tetragonal CoIrSc2 [P4/mmm]
functional: r2SCAN
absolute value of the nuclear quadrupole coupling constant of cobalt: 8.03 MHz
maximum cobalt nuclear quadrupole resonance (NQR) frequency: 1.72 MHz

rhombohedral Br8CsCuIn2 [R-3]
functional: r2SCAN+rVV10
absolute value of the nuclear quadrupole coupling constant of copper: 4.05 MHz
maximum copper nuclear quadrupole resonance (NQR) frequency: 2.02 MHz
V_zz(In): 0.55 ×10²¹ V/m²
EFG asymmetry parameter η at the In site: 0.00
absolute value of the nuclear quadrupole coupling constant of indium: 10.2 MHz
maximum indium nuclear quadrupole resonance (NQR) frequency: 1.70 MHz

trigonal CoNpO6Pt [P-31c]
functional: r2SCAN+U
absolute value of the nuclear quadrupole coupling constant of oxygen: 6.85 MHz
maximum oxygen nuclear quadrupole resonance (NQR) frequency: 1.88 MHz

rhombohedral ordered BiSb0.5As0.5 [R-3m]
functional: r2SCAN+rVV10
absolute value of the nuclear quadrupole coupling constant of antimony: 27.3 MHz
maximum antimony nuclear quadrupole resonance (NQR) frequency: 8.19 MHz
V_zz(As): -2.09 ×10²¹ V/m²
EFG asymmetry parameter η at the As site: 0.00
absolute value of the nuclear quadrupole coupling constant of arsenic: 15.7 MHz
maximum arsenic nuclear quadrupole resonance (NQR) frequency: 7.86 MHz

tetragonal As2CaNiRh [I-4m2]
functional: r2SCAN
absolute value of the nuclear quadrupole coupling constant of nickel: 6.26 MHz
maximum nickel nuclear quadrupole resonance (NQR) frequency: 3.13 MHz
V_zz(Rh): 1.86 ×10²¹ V/m²
EFG asymmetry parameter η at the Rh site: 0.00
V_zz(As): 12.6 ×10²¹ V/m²
EFG asymmetry parameter η at the As site: 0.06

monoclinic EuK5P4Ta [Cc]
functional: r2SCAN+rVV10
absolute value of the nuclear quadrupole coupling constant of tantalum: 345 MHz
maximum tantalum nuclear quadrupole resonance (NQR) frequency: 68.2 MHz

tetragonal CaGaNY2 [P4/mmm]
functional: r2SCAN
absolute value of the nuclear quadrupole coupling constant of nitrogen: 0.082 MHz
maximum nitrogen nuclear quadrupole resonance (NQR) frequency: 0.061 MHz

LiGa(CO3)2 [R-3]
functional: r2SCAN
absolute value of the nuclear quadrupole coupling constant of oxygen: 7.87 MHz
maximum oxygen nuclear quadrupole resonance (NQR) frequency: 2.11 MHz

LaTiPO [P4/nmm]
functional: r2SCAN
absolute value of the nuclear quadrupole coupling constant of oxygen: 0.497 MHz
maximum oxygen nuclear quadrupole resonance (NQR) frequency: 0.149 MHz

Zr3Cu3Al2 [P63/mcm]
functional: r2SCAN
absolute value of the nuclear quadrupole coupling constant of copper: 0.871 MHz
maximum copper nuclear quadrupole resonance (NQR) frequency: 0.442 MHz
V_zz(Al): -0.21 ×10²¹ V/m²
EFG asymmetry parameter η at the Al site: 0.00
absolute value of the nuclear quadrupole coupling constant of aluminum: 0.735 MHz
maximum aluminum nuclear quadrupole resonance (NQR) frequency: 0.220 MHz

orthorhombic NiPd2Sc5 [Pbam]
functional: r2SCAN
absolute value of the nuclear quadrupole coupling constant of palladium: 122 MHz
maximum palladium nuclear quadrupole resonance (NQR) frequency: 34.8 MHz

monoclinic NiZn [C2/m]
functional: r2SCAN
absolute value of the nuclear quadrupole coupling constant of zinc: 9.51 MHz
maximum zinc nuclear quadrupole resonance (NQR) frequency: 2.85 MHz

SrGaAl [P-6m2]
functional: r2SCAN
absolute value of the nuclear quadrupole coupling constant of gallium: 21.7 MHz
maximum gallium nuclear quadrupole resonance (NQR) frequency: 10.8 MHz
V_zz(Al): 1.69 ×10²¹ V/m²
EFG asymmetry parameter η at the Al site: 0.00
absolute value of the nuclear quadrupole coupling constant of aluminum: 5.98 MHz
maximum aluminum nuclear quadrupole resonance (NQR) frequency: 1.80 MHz

C11H16Cl3N3OV [P21]
functional: r2SCAN+rVV10
absolute value of the nuclear quadrupole coupling constant of oxygen: 2.25 MHz
maximum oxygen nuclear quadrupole resonance (NQR) frequency: 0.664 MHz

SrTi(PO4)2 [C2/c]
functional: r2SCAN
absolute value of the nuclear quadrupole coupling constant of titanium: 30.6 MHz
maximum titanium nuclear quadrupole resonance (NQR) frequency: 6.54 MHz
V_zz(P): -2.73 ×10²¹ V/m²
EFG asymmetry parameter η at the P site: 0.21

Sc2AsS [R-3m]
functional: r2SCAN
absolute value of the nuclear quadrupole coupling constant of arsenic: 4.26 MHz
maximum arsenic nuclear quadrupole resonance (NQR) frequency: 2.13 MHz
V_zz(S): -0.96 ×10²¹ V/m²
EFG asymmetry parameter η at the S site: 0.00
absolute value of the nuclear quadrupole coupling constant of sulfur: 1.60 MHz
maximum sulfur nuclear quadrupole resonance (NQR) frequency: 0.802 MHz

monoclinic Cr2Li3Se6Ti [C2/m]
functional: r2SCAN
absolute value of the nuclear quadrupole coupling constant of titanium: 39.7 MHz
maximum titanium nuclear quadrupole resonance (NQR) frequency: 8.50 MHz

orthorhombic BaNi2P3 [Cmcm]
functional: r2SCAN
absolute value of the nuclear quadrupole coupling constant of nickel: 22.6 MHz
maximum nickel nuclear quadrupole resonance (NQR) frequency: 11.8 MHz

monoclinic Li3MnO6Sb [C2]
functional: r2SCAN+U
absolute value of the nuclear quadrupole coupling constant of antimony: 69.1 MHz
maximum antimony nuclear quadrupole resonance (NQR) frequency: 20.7 MHz

triclinic O3SrV [P-1]
functional: r2SCAN+U
absolute value of the nuclear quadrupole coupling constant of vanadium: 6.29 MHz
maximum vanadium nuclear quadrupole resonance (NQR) frequency: 1.33 MHz

tetragonal ordered Zr0.5Ti0.5Pt3 [P4/mmm]
functional: r2SCAN
absolute value of the nuclear quadrupole coupling constant of titanium: 1.13 MHz
maximum titanium nuclear quadrupole resonance (NQR) frequency: 0.243 MHz

orthorhombic ordered TiGa0.5Al1.5 [Cmmm]
functional: r2SCAN
absolute value of the nuclear quadrupole coupling constant of gallium: 31.2 MHz
maximum gallium nuclear quadrupole resonance (NQR) frequency: 16.1 MHz

Fr3LaSb2O6 [P-3m1]
functional: r2SCAN
absolute value of the nuclear quadrupole coupling constant of antimony: 375 MHz
maximum antimony nuclear quadrupole resonance (NQR) frequency: 113 MHz
V_zz(O): 7.96 ×10²¹ V/m²
EFG asymmetry parameter η at the O site: 0.01
absolute value of the nuclear quadrupole coupling constant of oxygen: 4.93 MHz
maximum oxygen nuclear quadrupole resonance (NQR) frequency: 1.48 MHz

orthorhombic CoCrRb2Se4 [Fddd]
functional: r2SCAN+rVV10
absolute value of the nuclear quadrupole coupling constant of cobalt: 64.2 MHz
maximum cobalt nuclear quadrupole resonance (NQR) frequency: 12.9 MHz
V_zz(Cr): 2.17 ×10²¹ V/m²
EFG asymmetry parameter η at the Cr site: 0.43
absolute value of the nuclear quadrupole coupling constant of chromium: 7.87 MHz
maximum chromium nuclear quadrupole resonance (NQR) frequency: 4.05 MHz

Rb2PtS2 [Immm]
functional: r2SCAN+rVV10
absolute value of the nuclear quadrupole coupling constant of sulfur: 18.0 MHz
maximum sulfur nuclear quadrupole resonance (NQR) frequency: 9.54 MHz

rhombohedral KPuS2 [R-3m]
functional: r2SCAN+rVV10
absolute value of the nuclear quadrupole coupling constant of sulfur: 1.21 MHz
maximum sulfur nuclear quadrupole resonance (NQR) frequency: 0.623 MHz

Y2Rh3Al [R-3m]
functional: r2SCAN
absolute value of the nuclear quadrupole coupling constant of aluminum: 9.75 MHz
maximum aluminum nuclear quadrupole resonance (NQR) frequency: 2.92 MHz

Ba2ScPd7P3 [I-4m2]
functional: r2SCAN
absolute value of the nuclear quadrupole coupling constant of scandium: 3.91 MHz
maximum scandium nuclear quadrupole resonance (NQR) frequency: 0.838 MHz

trigonal CaO6Pt2 [P-31m]
functional: r2SCAN
absolute value of the nuclear quadrupole coupling constant of oxygen: 6.20 MHz
maximum oxygen nuclear quadrupole resonance (NQR) frequency: 1.73 MHz

tetragonal NiSbV [P4/nmm]
functional: r2SCAN
absolute value of the nuclear quadrupole coupling constant of nickel: 2.44 MHz
maximum nickel nuclear quadrupole resonance (NQR) frequency: 1.22 MHz
V_zz(Sb): -9.69 ×10²¹ V/m²
EFG asymmetry parameter η at the Sb site: 0.00
absolute value of the nuclear quadrupole coupling constant of antimony: 127 MHz
maximum antimony nuclear quadrupole resonance (NQR) frequency: 38.2 MHz

hexagonal SSb3Ti5 [P63/mcm]
functional: r2SCAN
absolute value of the nuclear quadrupole coupling constant of sulfur: 3.19 MHz
maximum sulfur nuclear quadrupole resonance (NQR) frequency: 1.59 MHz

Sc3NiPd2Sn3 [P-62m]
functional: r2SCAN
absolute value of the nuclear quadrupole coupling constant of nickel: 12.7 MHz
maximum nickel nuclear quadrupole resonance (NQR) frequency: 6.37 MHz
V_zz(Pd): 6.15 ×10²¹ V/m²
EFG asymmetry parameter η at the Pd site: 0.00
absolute value of the nuclear quadrupole coupling constant of palladium: 98.2 MHz
maximum palladium nuclear quadrupole resonance (NQR) frequency: 29.5 MHz